Simulation summary

When CoCr3 (space group No. 71) is calculated with r²SCAN, the net magnetization is 0.58 μ_B/atom.